DFT results

compound	space group	case	method	remark	result
TlNa2KBrCl3	Pm	(001) biaxial strain, ε = +1.5%	SevenNet-0 (machine-learned potential)	-	volume 30 Å³/atom
SnCu2Au2Sb	I4mm	(001) biaxial strain, ε = -1%	r2SCAN meta-GGA	-	lowest optical phonon at the zone centre (negative if imaginary) 29.85 cm⁻¹
NbMo2Al	Ama2	-	GGA-PBEsol	without LO-TO splitting	highest zone-center phonon 338 cm-1
RbMgAsCl6	P312	-	GGA-PBEsol	-	formation energy -1.4 eV/atom
BeGaAlTe4	I-4	+0.8% biaxial strain in the (001) plane	r2SCAN meta-GGA	without LO-TO splitting	highest zone-center phonon 439 cm-1
InSc4N2S	P-6m2	constrained to the Sc4InC2S lattice	v2-sregTM	-	density of states within about 0.2 eV of the Fermi level 0.486 states/eV per atom
ordered Ga0.5Al0.5N	R-3m	-	HSE06 hybrid DFT	-	calculated band gap 3.8 eV
NiPdGe	P4/nmm	-	GGA-PBEsol	-	resistivity at 300 K 12 μΩ cm
Ti2Hf2O	P-3m1	-	TPSS	-	volume 16 Å³/atom
KBaAs	F-43m	-	GGA-PBEsol	-	bulk modulus 24 GPa
BiSeBr	P21/m	+3.38% shear strain between [010] and [100]	rVV10	-	energy relative to the unstrained cell 0.903 meV/atom; shear stress 0.260 GPa
Mg3STe2	Imm2	-	GGA-PBEsol	-	lowest optical phonon at the zone centre (negative if imaginary) 50.00 cm⁻¹; mean electronic relative permittivity 5.290; long-wavelength refractive index (mean over directions) 2.300
Y3Te2Se	P-3m1	-	GGA-PBEsol	-	volume 26 Å³/atom
Co2SrB2N	I4/mmm	5 GPa	GGA-PBEsol	-	volume 11 Å³/atom
Cu2RhTa	I-4m2	-	r2SCAN meta-GGA	-	volume 14 Å³/atom
AgTiF6	P-1	(001) biaxial strain, ε = +1%	DFT-LDA	-	largest spin moment on one atom 0.567 μB